Computed values

1. SrI₂ (strontium iodide) [No. 61], (010) surface plane, 22.7 Å film: PBEsol+D3(BJ) electron affinity 2.55 eV
2. AgCl (silver(I) chloride) [No. 136], (100) surface plane, 14.1 Å film: DFT (PBEsol) electron affinity 4.97 eV [measured: AgCl (Fm-3m): electron affinity 3 eV]
3. MgN₂Zn₂ (101̄1) surface [No. 164], 5.1 Å film: optPBE-vdW electron affinity 3.74 eV
4. ClH₂La, neutral H vacancy defect (6-fold site) in a sheet, 72-atom cell: HSE12s electron affinity 3.81 eV
5. BaLaNO (112̄0) surface [No. 160], 11.3 Å film: DFT (PBEsol) electron affinity 1.18 eV
6. ordered In₀.₆Ga₀.₄P (100) surface [No. 5], 13.5 Å film: DFT-LDA electron affinity 3.68 eV
7. S₅TeZr₃, nanosheet: optB88-vdW (remark: doubtful) electron affinity 5.26 eV
8. MgRb₂Se₄Zn₂ (010) surface [No. 12], 4.0 Å film: hybrid DFT (HSE06) electron affinity 2.36 eV
9. CoPTe (100) surface [No. 29], 11.6 Å film: DFT (r2SCAN) electron affinity 4.69 eV
10. YCuO3 [Pnma], (100) surface, 6.2 Å film: DFT (PBEsol) electron affinity 5.67 eV
11. Al₂CaSe₄, (100)-oriented film, about 7 Å thick (on the ordered crystal's own axes), with S for the outermost Se: PBEsol+D3(BJ) electron affinity 3.18 eV
12. chalcopyrite copper gallium selenide (110) surface, 5.9 Å film: PBEsol+D3 electron affinity 4.66 eV [measured: CuGaSe2 (I-42d): electron affinity 4 eV]
13. ScOCl, Te substituting for Cl in a sheet, 1 in 8: HISS (remark: doubtful) electron affinity 5.40 eV
14. SrSnS2 [P21/m], (100) surface, 4.2 Å film: r2SCAN+D3(BJ)-ATM electron affinity 2.23 eV
15. BiLi₉Sb₂ (001) surface [No. 71], 6.9 Å film: DFT (PBEsol) electron affinity 3.58 eV
16. MgS₂SeZn₂ (100) surface [No. 44], 9.7 Å film: DFT (PBEsol) electron affinity 3.60 eV
17. GaInS₂Se [No. 36], nanosheet, 1 layer: SCAN+rVV10 electron affinity 4.45 eV
18. orthorhombic silver indium diselenide (010) surface, 8.5 Å film: DFT (r2SCAN) electron affinity 4.41 eV
19. BaMgF₄ (barium magnesium fluoride) [No. 63], (010) surface plane, 14.4 Å film: hybrid DFT (HSE06) electron affinity 1.01 eV
20. Br₆Ge₂Pb [No. 12], nanosheet, 2 layers: hybrid DFT (HSE06) electron affinity 3.99 eV
21. Ge₂SiSn₃ (010) surface [No. 8], 6.4 Å film, hydrogen-capped: DFT (PBEsol) electron affinity 3.50 eV
22. La2FeAlO6 [I4/m], (100) surface, 5.4 Å film: hybrid DFT (HSE06) (remark: not the ground state) electron affinity 2.58 eV
23. ordered In₀.₆Al₀.₄Sb (100) surface [No. 119], 9.0 Å film: DFT-LDA electron affinity 4.06 eV
24. CdI₂ (cadmium(II) iodide), S substituting for I in a sheet, 1 in 24: HISS (remark: doubtful) electron affinity 5.64 eV